Calculated properties

A neutral Ag-on-Au antisite in Mg2Au4AgZn (P4/mmm) (32-atom cell, from the pure elements) was studied in hybrid DFT (HSE06) (remark: doubtful: it includes the strain energy of another functional's geometry), where its E_form equals 0.40 eV.
Within DFT-PBEsol, a neutral Zn-on-Ag antisite in AgZn5 (P-62m) (36-atom cell, Zn-rich) is found to have an E_form of 0.16 eV.
A neutral Cl interstitial in Sn2F3Cl (P213) (24-atom cell, from the pure elements) was studied in rMS-RPBEl (remark: doubtful: it includes the strain energy of another functional's geometry), where its E_form equals 0.87 eV.
A neutral Se vacancy in BaSe2Te (No. 15) (32-atom cell, from the pure elements) was studied in DFT (r2SCAN), where its E_form equals 0.69 eV.
Within DFT-PBEsol, a neutral Mg-on-Y antisite in MgYSc2O (P4/mmm) (30-atom cell, from the pure elements) is found to have an E_form of 0.93 eV.
A neutral Ga interstitial in AlAs2Ga (No. 6) (48-atom cell, from the pure elements) was studied in DFT-PBEsol, where its E_form equals 2.54 eV.
A neutral P vacancy (next to 4 Al) in Al2GaP3 (No. 186) (36-atom cell, from the pure elements) was studied in DFT-PBEsol, where its E_form equals 4.01 eV.
Within DFT-PBEsol, a neutral vanadium vacancy in AuNiV2 (No. 123) (32-atom cell, from the pure elements) is found to have an E_form of 1.79 eV.
Within r2SCAN+D3(BJ), a neutral Se vacancy (site 2 of 5) in GaIn7S3Se5 (No. 156) (48-atom cell, from the pure elements) is found to have an E_form of 2.39 eV.
A neutral C vacancy (site 2 of 4) in W3MoC2 (P2/m) (36-atom cell, from the pure elements) was studied in hybrid DFT (HSE06) (remark: doubtful: it includes the strain energy of another functional's geometry), where its E_form equals 0.79 eV.
Within hybrid DFT (HSE06), neutral antisite Sn on the Pb sublattice (site 1 of 2) in CdPb2S4Sn (No. 25) (32-atom cell, from the pure elements) (remark: doubtful: it includes the strain energy of another functional's geometry) is found to have an E_form of 0.38 eV.
A neutral Sn interstitial in Mg4O8SiSn (No. 156) (42-atom cell, from the pure elements) was studied in DFT (r2SCAN), where its E_form equals 3.58 eV.
Within DFT (LDA), a neutral H interstitial in tin sesquiselenide (No. 9) (30-atom cell, Se-rich) (remark: doubtful: it includes the strain energy of another functional's geometry) is found to have an E_form of 0.35 eV.
Within DFT-PBEsol, a neutral Mg-on-Sn antisite in Mg3Ir2RhSn3 (P-62m) (27-atom cell, from the pure elements) (remark: doubtful) is found to have an E_form of 0.41 eV.
A neutral Mg vacancy in MgY2AlN (P4/mmm) (30-atom cell, from the pure elements) was studied in hybrid DFT (HSE06) (remark: doubtful: it includes the strain energy of another functional's geometry), where its E_form equals 2.07 eV.
Within DFT-PBEsol, a neutral Mo vacancy (site 1 of 2) in Mo3N5Nb2 (No. 187) (40-atom cell, from the pure elements) is found to have an E_form of 0.39 eV.